Computed values

r2SCAN predicts that Se on the Br site (SeBr) (site 1 of 2) in tetragonal WRb2ClBr5 [No. 107] (1 of 20 replaced) has a lattice constant a of 7.457 Å, a lattice constant c of 10.26 Å, a mean distance from the doped site to its nearest neighbour of 2.270 Å and a change in volume per atom of 0.184 %.

r2SCAN+D3(BJ) gives a 2D sheet of monoclinic In3Bi2SbTe9 [No. 8] (1 ML) (remark: doubtful) an electron affinity of 4.97 eV.

PBEsol predicts that a neutral La antisite on the Y site (LaY) (site 4 of 5) in tetragonal ZrY14La [No. 123] (32-atom supercell) has a density of states within about 0.4 eV of the Fermi level of 1.482 states/eV per atom.

HSE06 predicts that a (110)-oriented tetragonal AgPd2W surface [No. 123] (film thickness 7.9 Å) has a work function of 4.34 eV.

r2SCAN gives rhombohedral Ga2Ru3V3 [No. 160] a formation energy of -0.44 eV/atom.

HSE06 gives the (100) surface of Mg2Y2Cu [Ibam] (12.7 Å film) a work function of 2.83 eV.

PBEsol gives Sn substituting for Ga (site 3 of 3) in Sr2IrPt3Ga4 [C222] (1 in 12) a substitution energy of 0.42 eV.

r2SCAN gives tetragonal Pt5Ti3 [No. 123] a calculated band gap of 0.00 eV.

LDA predicts that a (001)-oriented monoclinic In2Au6Pd surface [No. 12] (film thickness 8.0 Å) has a work function of 5.24 eV.

r2SCAN+SOC predicts that rhombohedral InZn2Ba4 [No. 166] has a volume of 40.3 Å³/atom.

PET-OMat-S (machine-learned potential) gives the (110) surface of CrIr [P4/mmm] (9.3 Å film) a surface energy of 2.92 J/m2.

r2SCAN+D4 gives a 2D sheet of triclinic CuS2C2O6F6 [No. 2] (2 layers thick) a hole mass (harmonic mean over directions) of 2.655 m_e and a largest spin moment on one atom of 0.756 μB.

PBEsol predicts that a (010)-oriented monoclinic Sn2CaK2S4 surface [No. 12] (film thickness 4.0 Å) has an electron affinity of 3.13 eV.

r2SCAN-L predicts that As on the Sn site (AsSn) in tetragonal Sn2YCa [No. 123] (1 of 16 replaced) (remark: doubtful: it includes the strain energy of another functional's geometry) has a substitution energy of -0.49 eV.

HISS predicts that a (100)-oriented orthorhombic Si2CSn surface [No. 42] (film thickness 9.2 Å) has a calculated smallest direct gap of 1.387 eV.

r2SCAN predicts that Ni on the Co site (NiCo) in monoclinic Pd3CoSi4 [No. 6] (1 of 4 replaced) has a substitution energy of -0.03 eV.

r2SCAN+D3(BJ)-ATM gives a neutral Br interstitial in Fr4ClBr3 [Pm-3m] (32-atom cell, from the pure elements) (remark: doubtful: it includes the strain energy of another functional's geometry) a formation energy of 1.01 eV.

LDA gives orthorhombic SnIrHf [No. 62] (remark: doubtful: it includes the strain energy of another functional's geometry) a formation energy of -0.52 eV/atom.

r2SCAN+SOC predicts that rhombohedral Al4Pd2RuLa [No. 166] has a density of states within about 0.4 eV of the Fermi level of 0.390 states/eV per atom.

optB86b-vdW gives a neutral Ni antisite on the Pt site (NiPt) in tetragonal Ni4PtFe3 [No. 139] (32-atom supercell) a density of states within about 0.4 eV of the Fermi level of 0.903 states/eV per atom, a spin polarisation near the Fermi level of -59.10 %, a net spin moment of the cell of 45.8 μB and a largest spin moment on one atom of 2.806 μB.

HISS+SOC gives Au on the Ag site (AuAg) in tetragonal InCd2AgSe4 [No. 121] (1 of 4 replaced) a calculated widest gap near the Fermi level of 1.336 eV and a calculated gap between filled and empty levels of 1.336 eV.

SevenNet-l3i5 (machine-learned potential) gives B on the C site (BC) in monoclinic LaCO [No. 12] (1 of 8 replaced) a substitution energy of 1.37 eV.

SevenNet-0 (machine-learned potential) gives N on the O site (NO) (6-fold site) in cubic PtCa6O8 [No. 225] (1 of 32 replaced) a substitution energy of 4.93 eV.

MACE-MPA-0 (machine-learned potential) predicts that H on the O site (HO) in tetragonal AgBO2 (silver metaborate) [No. 122] (1 of 16 replaced) has a substitution energy of 2.83 eV.

r2SCAN+rVV10 gives Au substituting for Ag in AgCuFe2O4 [P-6m2] (1 in 4) (remark: doubtful: it includes the strain energy of another functional's geometry) a substitution energy of 0.11 eV.

PBEsol+DMFT gives Fe5Ge [P-3m1] a largest lasting moment of a d shell in the paramagnet of 2.264 μB and a largest instantaneous moment of a d shell of 2.567 μB.

r2SCAN+SOC predicts that a neutral missing Te atom (VTe) (site 5 of 7) in monoclinic ordered Hf0.25Zr0.75Se0.25Te1.75 [No. 6] (24-atom cell, chemical potentials of the pure elements) (remark: doubtful: it includes the strain energy of another functional's geometry) has a formation energy of 3.13 eV.

r2SCAN+D4+SOC predicts that MgCd2STe2 [Imm2] has a calculated band gap of 1.43 eV.

HSE06 gives a (010)-oriented monoclinic Cs2NH5 surface [No. 8] (film thickness 8.8 Å) a distance between the film's outermost nuclei of 7.553 Å and a shortest distance between two atoms of 1.014 Å.

LDA gives Na on the Al site (NaAl) (site 1 of 2) in monoclinic SrAl4O7 (strontium dialuminate) [No. 15] (1 of 8 replaced) a net spin moment of the cell of 2.002 μB and a largest spin moment on one atom of 0.525 μB.

PBEsol predicts that a neutral S vacancy (site 1 of 7) in Cd7HgS7Se [R3m] (48-atom cell) has a calculated widest gap near the Fermi level of 0.292 eV and a calculated gap between filled and empty levels of 0.292 eV.

HSE06 predicts that the neutral Ca self-interstitial (Ca_i) in orthorhombic ordered Sr0.5Ca0.5Ga2O4 [No. 44] (28-atom supercell) has a largest shift of a host atom of 1.883 Å.